* aqueous half-reaction [Ce(C2O4)(H2O)6]²⁺ + e⁻ ⇌ [Ce(C2O4)(H2O)6]⁺, ligand, in any protonation state: oxalate: r2SCAN-D4/SMD//B3LYP-D4 with no outer waters and a literature proton hydration energy (remark: the same calculation in ωB97M-V/SMD missed its lab check; the method's mean absolute error on like measurements is 0.26 V; Ce's f orbital was held fixed, which can move it by several kJ/mol) E°_red (vs. SHE) 0.96 V
* aqueous half-reaction [CeO(H2O)6]²⁺ + H2O + H⁺ + e⁻ ⇌ [Ce(OH)(H2O)7]²⁺: ωB97M-V/C-PCM//B3LYP-D4 with no outer waters (remark: the same calculation in ωB97M-V/SMD missed its lab check) E°_red (vs. SHE) 1.61 V
* aqueous half-reaction [MnCl3(H2O)3] + e⁻ ⇌ [MnCl3(H2O)2]⁻ + H2O: PBE0-D3(BJ)/SMD//B3LYP-D4 with 12 explicit outer waters (remark: the method's mean absolute error on like measurements is 0.19 V) E°_red (vs. SHE) 1.43 V
* the aqueous half-reaction [SnF3(OH)(H2O)2] + 2 e⁻ ⇌ [SnF3(OH)]²⁻ + 2 H2O: PBE0-D3(BJ)/SMD//B3LYP-D4 with no outer waters and a literature proton hydration energy (remark: the same calculation in ωB97M-V/SMD missed its lab check; the method's mean absolute error on like measurements is 0.38 V) E°_red (vs. SHE) -0.30 V
* aqueous half-reaction [Mn(OH)(H2O)5]²⁺ + e⁻ ⇌ [Mn(OH)(H2O)5]⁺: LC-ωPBE-D3(BJ)/SMD//B3LYP-D4 with no outer waters and a literature proton hydration energy (remark: the same calculation in ωB97M-V/SMD missed its lab check; the method's mean absolute error on like measurements is 0.44 V) E°_red (vs. SHE) 1.11 V
* the aqueous half-reaction [Co(HO2)(H2O)5]²⁺ + e⁻ ⇌ [Co(HO2)(H2O)5]⁺, ligand, in any protonation state: peroxide: ωB97M-V/C-PCM//B3LYP-D4 with no outer waters and a literature proton hydration energy (remark: the same calculation in ωB97M-V/SMD missed its lab check; a ligand is largely a radical, so the oxidation state is only formal) E°_red (vs. SHE) 1.37 V
* the aqueous half-reaction [Ru(OH)(H2O)5]²⁺ + H⁺ + e⁻ ⇌ [Ru(H2O)6]²⁺: ωB97M-V/C-PCM//B3LYP-D4 with no outer waters (remark: the same calculation in ωB97M-V/SMD missed its lab check) E°_red (vs. SHE) 0.98 V
* aqueous half-reaction [VO(OH)(H2O)4]⁺ + e⁻ ⇌ [V(OH)3(H2O)3]: r2SCAN-D4/SMD//B3LYP-D4 with 12 explicit outer waters (remark: the method's mean absolute error on like measurements is 0.30 V) E°_red (vs. SHE) -0.16 V
* the aqueous half-reaction [SbF3(OH)3]⁻ + 2 H⁺ + 2 e⁻ ⇌ [SbF3(OH)]⁻ + 2 H2O: r2SCAN-D4/SMD//B3LYP-D4 with 12 explicit outer waters (remark: the method's mean absolute error on like measurements is 0.30 V) E°_red (vs. SHE) 0.36 V
* aqueous half-reaction [Ce(H2O)9]⁴⁺ + e⁻ ⇌ [Ce(H2O)8]³⁺ + H2O: ωB97M-V/SMD//B3LYP-D4 with no outer waters and a literature proton hydration energy (remark: this method missed its lab check; the method's mean absolute error on like measurements is 0.49 V) E°_red (vs. SHE) 2.92 V
* aqueous half-reaction [Co(NO3)(H2O)5]²⁺ + e⁻ ⇌ [Co(NO3)(H2O)5]⁺, ligand, in any protonation state: nitrate: ωB97M-V/C-PCM//B3LYP-D4 with no outer waters and a literature proton hydration energy (remark: the same calculation in ωB97M-V/SMD missed its lab check) E°_red (vs. SHE) 3.13 V
* aqueous half-reaction [IrCl2(H2O)4]²⁺ + e⁻ ⇌ [IrCl2(H2O)4]⁺: r2SCAN-D4/SMD//B3LYP-D4 with no outer waters and a literature proton hydration energy (remark: the same calculation in ωB97M-V/SMD missed its lab check; the method's mean absolute error on like measurements is 0.26 V) E°_red (vs. SHE) 1.75 V
* aqueous half-reaction [CoCl(H2O)5]²⁺ + e⁻ ⇌ [CoCl(H2O)5]⁺: r2SCAN-D4/SMD//B3LYP-D4 with no outer waters and a literature proton hydration energy (remark: the same calculation in ωB97M-V/SMD missed its lab check; the method's mean absolute error on like measurements is 0.26 V) E°_red (vs. SHE) 1.63 V
* the aqueous half-reaction [Sn(H2PO4)(OH)3(H2O)2] + 2 H⁺ + 2 e⁻ ⇌ [Sn(HPO4)(H2O)3] + 2 H2O, ligand, in any protonation state: phosphate: ωB97M-V/C-PCM//B3LYP-D4 with no outer waters (remark: the same calculation in ωB97M-V/SMD missed its lab check) E°_red (vs. SHE) 0.31 V
* aqueous half-reaction [AsO3(OH)]²⁻ + 2 H⁺ + 2 e⁻ ⇌ [AsO2(OH)]²⁻ + H2O: ωB97M-V/SMD//B3LYP-D4 with no outer waters (remark: this method missed its lab check; the method's mean absolute error on like measurements is 0.49 V) E°_red (vs. SHE) 0.05 V
* aqueous half-reaction [MoOF4(H2O)] + H⁺ + e⁻ ⇌ [MoOF3(HF)(H2O)]: ωB97M-V/SMD//B3LYP-D4 with no outer waters (remark: this method missed its lab check; the method's mean absolute error on like measurements is 0.49 V) E°_red (vs. SHE) 0.47 V
* the aqueous half-reaction [CrCl2(H2O)4]⁺ + e⁻ ⇌ [CrCl2(H2O)3] + H2O: ωB97M-V/SMD//B3LYP-D4 with 12 explicit outer waters (remark: the method's mean absolute error on like measurements is 0.19 V) E°_red (vs. SHE) -0.35 V
* aqueous half-reaction [Fe(NH3)3(H2O)3]³⁺ + e⁻ ⇌ [Fe(NH3)3(H2O)3]²⁺: LC-ωPBE-D3(BJ)/SMD//B3LYP-D4 with no outer waters and a literature proton hydration energy (remark: the same calculation in ωB97M-V/SMD missed its lab check; the method's mean absolute error on like measurements is 0.44 V) E°_red (vs. SHE) 1.44 V
* aqueous half-reaction [Ru(NH3)5(H2O)]³⁺ + e⁻ ⇌ [Ru(NH3)5(H2O)]²⁺: ωB97M-V/SMD//B3LYP-D4 with 12 explicit outer waters (remark: the method's mean absolute error on like measurements is 0.19 V) E°_red (vs. SHE) 0.23 V
* aqueous half-reaction [Mn(OH)3(H2O)3] + e⁻ ⇌ [Mn(OH)3(H2O)]⁻ + 2 H2O: ωB97M-V/SMD//B3LYP-D4 with no outer waters and a literature proton hydration energy (remark: this method missed its lab check; the method's mean absolute error on like measurements is 0.49 V) E°_red (vs. SHE) 0.02 V
* the aqueous half-reaction [CeCl2(H2O)6]²⁺ + H2O + e⁻ ⇌ [CeCl2(H2O)7]⁺: ωB97M-V/C-PCM//B3LYP-D4 with no outer waters and a literature proton hydration energy (remark: the same calculation in ωB97M-V/SMD missed its lab check) E°_red (vs. SHE) 2.83 V
* aqueous half-reaction [RuO3(OH)(H2O)]⁻ + H2O + 2 H⁺ + 2 e⁻ ⇌ [Ru(OH)5(H2O)]⁻: LC-ωPBE-D3(BJ)/SMD//B3LYP-D4 with no outer waters (remark: the same calculation in ωB97M-V/SMD missed its lab check; the method's mean absolute error on like measurements is 0.44 V) E°_red (vs. SHE) 1.11 V
* aqueous half-reaction [VOF3(HF)(H2O)] + H⁺ + e⁻ ⇌ [VF4(H2O)2]: LC-ωPBE-D3(BJ)/SMD//B3LYP-D4 with no outer waters (remark: the same calculation in ωB97M-V/SMD missed its lab check; the method's mean absolute error on like measurements is 0.44 V) E°_red (vs. SHE) 1.36 V
* aqueous half-reaction [VO(H2O)5]²⁺ + H⁺ + e⁻ ⇌ [V(OH)(H2O)5]²⁺: PBE0-D3(BJ)/SMD//B3LYP-D4 with 12 explicit outer waters (remark: the method's mean absolute error on like measurements is 0.19 V; a structure keeps a stray imaginary mode) E°_red (vs. SHE) 0.59 V